{"formula": "Ga6PAs2Sb3", "sg": "P3m1", "xc": "B3PW91", "remark": "doubtful", "computed gap between filled and empty levels [eV]": 0.173}
{"formula": "Pb3CdS4", "sg": "Imm2, no. 44", "case": "In on the Pb site (5-fold site), 1 in 9", "xc": "B1WC", "remark": "doubtful", "net spin moment of the cell [μB]": 0.250, "largest spin moment on one atom [μB]": 0.059}
{"formula": "SnI2", "sg": "C2/m", "xc": "rVV10", "volume [Å³ per atom]": 39}
{"formula": "WCrCo2", "sg": "P4/mmm, no. 123", "case": "Hf on the W site, 1 in 8", "xc": "SevenNet-0 (machine-learned potential)", "substitution energy [eV]": 0.0}
{"formula": "BaZnSe2", "sg": "P42/m", "xc": "DFT (PBEsol)", "lowest optical phonon at the zone centre (negative if imaginary) [cm⁻¹]": 45.99}
{"formula": "InGaBP3", "sg": "Cm, no. 8", "case": "neutral H interstitial, 36-atom cell, from the pure elements", "xc": "DFT (LDA)", "remark": "doubtful: it includes the strain energy of another functional's geometry", "defect formation energy [eV]": 0.3}
{"formula": "Mg2FeGa3", "sg": "Cmcm", "case": "(010) surface, 8.5 Å film", "xc": "optPBE-vdW", "net moment [μB per atom]": 0.3}
{"formula": "ScInN2", "sg": "Pmma, no. 51", "xc": "DFT (r2SCAN)", "lattice constant a [Å]": 6.459, "lattice constant b [Å]": 3.249, "lattice constant c [Å]": 9.156}
{"formula": "Ba3Pt7Cu2", "sg": "R-3m, no. 166", "case": "neutral Pt vacancy (7-fold site), 36-atom cell, from the pure elements", "xc": "hybrid DFT (HSE06)", "remark": "doubtful: it includes the strain energy of another functional's geometry", "defect formation energy [eV]": 1.8}
{"formula": "Ta4Mo3Ir", "sg": "Pmmm, no. 47", "xc": "hybrid DFT (HSE06)", "energy of formation [eV per atom]": -0.4}
{"formula": "Sc2InN3", "sg": "P2/m, no. 10", "case": "neutral antisite In on the Sc sublattice (site 1 of 3), 24-atom cell, from the pure elements", "xc": "DFT (r2SCAN)", "defect formation energy [eV]": 4.5}
{"formula": "Ag4Zn4Al3GaTe12", "sg": "P1, no. 1", "xc": "hybrid DFT (HSE06)", "energy of mixing from AgZnGaTe3 and AgZnAlTe3 in the Cm structure [meV/atom]": 0.095}
{"formula": "FeCo3", "sg": "R-3m, no. 166", "xc": "hybrid DFT (HSE06)", "density of states within about 0.2 eV of the Fermi level [states/eV per atom]": 0.336, "spin polarisation near the Fermi level [%]": -40.54, "largest spin moment on one atom [μB]": 3.094}
{"formula": "Al8P5Bi3", "sg": "Pm", "xc": "hybrid DFT (HSE06)", "mean distance from Bi to its 4 nearest neighbours [Å]": 2.671}
{"formula": "CuFe2S3", "sg": "Pnma, no. 62", "case": "neutral Cu vacancy, 24-atom cell", "xc": "vdW-DF-C09", "density of states within about 0.4 eV of the Fermi level [states/eV per atom]": 0.736, "net spin moment of the cell [μB]": 0.016, "largest spin moment on one atom [μB]": 0.052}
{"formula": "TaPbSe2", "sg": "Cmcm", "xc": "rev-vdW-DF2", "density of states within about 0.4 eV of the Fermi level [states/eV per atom]": 0.407}